First-principles data

## dimerized Si(100)-(2×1) with one terminal Si-Br bond per dimer atom, etch step (*Si)2(*SiBr)SiBr + H2O(g) → (*Si)2(*SiBr)Si(OH) + HBr(g) (H2O replacing Br), simulation cell of 1.18 nm²
HSE06-D3(BJ)//r2SCAN+rVV10 with a CCSD(T) cluster correction results
remark: r2SCAN+rVV10 missed its lab check on barriers; a higher saddle may lie on the way; the saddle covers only a later part of the step; the saddle covers only part of the step; the saddle may be that of another motion
reverse barrier (from the adsorbed products): 0.71 eV

## bare β-Ga2O3(010), reaction TiCl4 → TiCl3* + Cl* (dissociative adsorption), 1.37 nm² cell
rev-vdW-DF2//r2SCAN+rVV10 results
remark: r2SCAN+rVV10 missed its lab check on barriers; a higher saddle may lie on the way; a lower path may exist; other bonds change too; the saddle covers only a later part of the step; the saddle covers only part of the step
reverse barrier: 0.50 eV

## near-interfacial nitrogen vacancy in the Al2SiO5/GaN(0001) system, 4.1 Å into the GaN from interface 1, the Ga face, (0001), of GaN against Al2SiO5, total charge +1, reaction: the N vacancy + H2 → 2 H on its cations
HISS results
remark: one path at one site in one model; the H2 is bound to the site; more than one step, with one saddle converged; not checked against measurements
reverse barrier: 2.04 eV

## bare GaAs (001) slab with a c(4×4)β surface reconstruction, reaction Sb(CH3)3(g) → Sb(CH3)2* + CH3* (dissociative adsorption) at the two atoms of one dimer (bare As and bare As), central member of a block of dimers, supercell area 1.28 nm²
rev-vdW-DF2//r2SCAN+rVV10 results
remark: r2SCAN+rVV10 missed its lab check on barriers; one fragment hasn't reached its own site; other bonds change too
reverse barrier: 1.23 eV

## otherwise uncovered Si0.5Ge0.5(001)-2×1, commensurate with the silicon lattice at −2.0% strain, reaction Si2H5* → SiH2* + SiH3* (decomposition of an adsorbed fragment; the group's SiH3 moves to a surface Si atom that is two bonds from its site, and its Si atom bonds to a surface Ge atom that is two bonds from its site) at the two atoms of one dimer (Si-Si2H5 and Si-H), A = 2.36 nm² per surface cell
r2SCAN+rVV10 results
remark: this method missed its lab check on barriers; a lower path may exist; one random arrangement of the alloy; other bonds change too; the product isn't quite the equation's; the reference surface isn't in its lowest form
reverse barrier: 0.34 eV

## Ge(111), with one F on each top Ge atom, etch step Cl2(g) → Cl (on a further Ge) + Cl (on a further Ge), with the surface's Ge-Ge and Ge-Ge parted, and Ge-F formed (the first reaction of Cl2 near the Ge-Ge back bond of (*Ge)GeF3; once the site has reacted with 2 F2), 1.25 nm² cell
HSE06-D3(BJ)//r2SCAN+rVV10 results
remark: r2SCAN+rVV10 missed its lab check on barriers; a ligand bridges two atoms, which the equation doesn't show; an adsorbed atom starts beneath the surface; another bond may react more easily
reverse barrier: 1.92 eV

## ordinary O atom close to the interface between SiO2 and the underlying Si(110), 0.7 Å into the amorphous SiO2 from interface 1, total charge +1, reaction: H in a bond of the channel → H on the interface's O
r2SCAN results
remark: one path at one site in one model; not checked against measurements
reverse barrier: 1.33 eV

## AlN(0001) carrying three F atoms per four outermost-layer Al atoms, etch step *AlF + HCl(g) → *AlF-Cl + H (on 1 N), where Cl is shared with Al (HCl splitting its H-Cl bond), at a site with one Al that starts bonded to F at 1.67, N at 1.91, N at 1.93 and N at 1.93 Å, 1.00 nm² cell
RPBE//r2SCAN+rVV10 results
remark: not checked against measurements; a higher saddle may lie on the way; a lower path may exist; the molecule first splits at other atoms; the polar slab has an unscreened field; the product isn't quite the equation's; the saddle covers only a later part of the step; the saddle covers only part of the step
reverse barrier (from an intermediate): 1.01 eV